| Crystal | Symmetry | Case | Functional | Remark | Result |
|---|---|---|---|---|---|
| interstitial H2 in amorphous InGaZnO_x (In:Ga:Zn = 1:4:1) | - | sites beside voids, averaged | HISS + transition-state theory with r²SCAN prefactors | a learned potential made the glass; not checked against measurements | log10 of the lowest-barrier hop's rate per second, charge 0, H2 moving to another site, at 100 °C -2.9; log10 of the lowest-barrier hop's rate per second, charge 0, H2 moving to another site, at 250 °C 1.5 |
| amorphous oxide with a metal composition of In:Ga:Zn = 10:1:1 | - | Zn atom (bonded to 4 O; to 5 O without the defect; 2.91 Å from the defect) at an O vacancy holding two H (charge 0; as two H on metals; the missing O was bonded to 2 In and 1 Ga; nearest metals In at 1.8 Å, In at 2.1 Å, Ga at 2.9 Å, In at 3.2 Å and In at 3.5 Å) | HSE06 on r²SCAN geometries | such values missed their lab check; a learned potential made the glass | ⁶⁷Zn NMR quadrupolar coupling parameter C_Q 37.2 MHz |
| bare InP(110) | - | surface In atom (bonded to 3 P, and to N of the adsorbate; 0.3 Å below the adsorbate-free surface's top heavy atom) beside intact adsorbed HfCp(NMe2)3, coverage 0.68 per nm² | r²SCAN ΔSCF on r²SCAN+rVV10 geometries | its lab check passed, but had no case like this; its calibration, in a metal, may not carry over | In 3d5/2 binding energy (referenced to the vacuum level of the adsorbate-free surface, calibrated to one measured line) 449.12 eV |
| thermal ALD of Ir on Ir(111) from Ir(hfac)(CO)2, then N2O | - | doses: 10 Pa for 2 s then 100 Pa for 10 s, with 5 s purges, hfac: hexafluoroacetylacetonate | a mean-field microkinetic model on rev-vdW-DF2 (worse than guessing on published processes) | this model missed its lab check; the model has no sink for the precursor's carbon, so any that stays limits growth; self-limited growth | net Ir gain per ALD cycle at a substrate temperature of 300 °C 2.2 atoms/nm² |
| beta-Ga2O3 | C2/m | Li on Ga's site next to Si on Ga's site, charge +1, spin 1, on the Ga site with 4 O at a mean 1.84 Å and the Ga site with 4 O at a mean 1.84 Å, about C1 symmetry, nucleus: Si with 4 O at 1.61 to 1.67 Å, part of the defect, 3.52 Å from the atom with the most spin | HSE | the isotropic part lacks core polarization | smallest-magnitude principal value of the ²⁹Si hyperfine tensor 0.27 MHz; ²⁹Si principal hyperfine coupling constant (intermediate in magnitude) -0.28 MHz; silicon-29 hyperfine interaction along the principal axis of strongest coupling 0.33 MHz |
| an extra Mo atom in amorphous Ta3N5 | - | charge 0, mean over cells' lowest sites | PBEsol on r²SCAN geometries | not checked against measurements; a learned potential made the glass; charge or spin leaves the guest in some cells | solution energy with respect to elemental bulk Mo -1.11 eV; solution energy relative to a free molybdenum atom -8.23 eV |
| diffusion of the pair of substitutional S and a vacancy on Cu sites in bulk θ-CuAl2 | - | - | r²SCAN | this method missed its lab check; the defect's lowest form includes an antisite, and might come apart; a path might leave an antisite behind | migration barrier Em 1.31 eV |
| transfer of SiH2 from adsorbed cyclo[CH(SiH2)CHCHCHCH] to the Si-terminated HfSi(210) surface (axes b < c < a) to leave adsorbed cyclopentadienyl | - | - | rev-vdW-DF2 | this method missed its lab check | activation barrier relative to the adsorbed reactant 0.37 eV |
| amorphous Ga-Zn oxide (Ga:Zn = 1:2) | - | O atom (bonded to 1 Ga and 2 Zn; to 1 Ga and 3 Zn without the defect; 2.14 Å from the defect) at an O vacancy (charge +2; the missing O was bonded to 2 Ga and 2 Zn; nearest metals Zn at 2.1 Å, Ga at 2.2 Å, Ga at 2.5 Å, Zn at 2.6 Å and Zn at 3.1 Å) | LAK on r²SCAN geometries | such values missed their lab check; a learned potential made the glass; includes a lasting rearrangement of the glass | C_Q(¹⁷O) 3.85 MHz |
| InMe3 adsorbed on bare monoclinic ZrO2(001) | - | intact molecule, surface coverage 0.93 nm^-2 | rev-vdW-DF2//r²SCAN+rVV10 | not checked against measurements; the surface is metastable, as it has a lower form | adsorption energy, negative when adsorption is favourable -1.17 eV |
| O-vacancy–F complex near the interface of SiO2 on the basal polar faces of 4H-SiC | - | 2.6 Å into a-SiO2 from interface 1 (a-SiO2 on Si-face (0001) 4H-SiC) | r²SCAN | one site in one model; the passivant doesn't stay bonded at the defect; a nearby site is lower; a lower state of another sort isn't counted; not checked against measurements | binding energy (positive if bound) relative to interstitial F 3.2 Å into the amorphous SiO2 (Fermi level at mid-gap of 4H-SiC) 2.75 eV |
| AlN(10-10) surface with each top-layer Al capped by one NH2 and each top-layer N by one H | - | band of the symmetric Si-C stretch of CH3 bonded to Si (the higher in wavenumber of 2 such; one mode per cell) at the reacting site after the step N-H* + SiMe3(NMe2) → N-SiMe3* + HNMe2, in-plane cell area of 0.9 nm² | r²SCAN+rVV10 | the product may have lower forms | bond length averaged over the stretching bonds 1.879 angstrom; k∥ (Cartesian, interatomic, along the bond) 14.0 eV/Å² |